Formula & Space group & System & Method & Remark & Calculated E$_g$ [eV] \\
\hline
SrBeAsH & P3m1 & - & DFT (LDA) & - & 1.4 \\
ilmenite-type ZnGeO3 & R-3 & - & DD-PBE0 & - & 4.8 \\
Ti2VC2 & C2/m & (001) surface, 11.0 Å film & DFT-HSE06 & - & 0.0 \\
Pb$_2$CdSeTe$_2$ (110) surface & C2/m & 8.3 Å thick & HISS & - & 1.9 \\
ZnSnF6 & R-3 & (10-10) surface, 6.0 Å film & DFT-PBEsol & - & 2.5 \\
VIrRhCo & P2/m & - & BEEF-vdW & - & 0.0 \\
ScZr$_4$Cu & P4/mmm & - & OFR2 & - & 0.0 \\
Ba$_2$Bi$_2$O$_2$Te$_3$ (010) surface & C2/m & 6.5 Å thick & optPBE-vdW & - & 0.0 \\
Rb$_2$MnF$_5$ & P4/mmm & - & DFT-HSE06 & not the ground state & 3.1 \\
CsLuTe$_2$ (11$\bar{2}$0) surface & P6$_3$/mmc & 11.0 Å thick & DFT-HSE06 & - & 2.2 \\
neptunium diarsenide (100) surface & P4/nmm & 9.8 Å thick & DFT-r2SCAN & - & 0.0 \\
PdAuIn$_2$ (10$\bar{1}$0) surface & P$\bar{3}$m1 & 7.3 Å thick & BEEF-vdW & - & 0.0 \\